First-principles data

compound & case & functional & ²⁷Al nuclear quadrupole coupling constant (NQCC) [MHz] & net unpaired spin inside the atomic Voronoi polyhedron [electrons] \\
\hline
AlN (aluminum nitride) & defect pair of Ti on the Al site and Hf on the Al site, charge +1, spin 1/2, about Cs symmetry, nucleus: Al with 4 N at 1.86 to 1.89 Å, 3.24 Å from the atom with the most spin, mean of 2 alike & DD-PBE0 on HSE06 geometries & -3.28 & 0.004 \\